trigonal Sr3RuFe2O9 [P-3m1] / r²SCAN / atomic volume 12 Å^3/atom
tetragonal PbHgSe2 [P4/mmm] / WC / calculated band gap Eg 0.0 eV
hexagonal Zr5CdPb3 [P63/mcm], -1% (0001) biaxial strain / MACE-MPA-0 (machine-learned potential) / strain energy Es 3.652 meV atom⁻¹ / mean in-plane stress σ∥ (positive = tensile) -2.584 GPa
CuCN [R3m] / MACE-MPA-0+D3(BJ) (machine-learned potential) / atomic volume 17 Å^3/atom
ZrSnPtS6 [P-31c] / r²SCAN+rVV10 / reciprocal of the direction-averaged inverse hole effective mass 1.442 mₑ
Al5PAs2Sb2 [I-4m2] / HSE (remark: doubtful: it includes the strain energy of another functional's geometry) / formation energy per atom -0.5 eV atom⁻¹
tetragonal cadmium diarsenide [I4122], (100) biaxial strain, ε∥ = +1.6%, ε⊥ = 0 / GLLB-SC (remark: doubtful) / electron effective mass 0.21 mₑ; vs lab value: unstrained CdAs2 (I4122): electron mass = 0.2 m_e
tetragonal manganese(II) dicyanamide [P42/mnm] / DFT-LDA (remark: not the ground state; doubtful: it includes the strain energy of another functional's geometry) / formation energy per atom 0.3 eV atom⁻¹
GdScPb [I4/mmm] / GGA-PBEsol / atomic volume 27 Å^3/atom
monoclinic B4PAsBiSb [Pm] / r²SCAN / atomic volume 16 Å^3/atom
trigonal Cd3Mg3SSe5 [P3m1] / GGA-PBEsol (remark: without LO-TO splitting) / highest-frequency Γ mode without LO–TO splitting 318 cm-1
La2CoRu2Ni [C2/m] / optPBE-vdW / net magnetization 0.2 μ_B/atom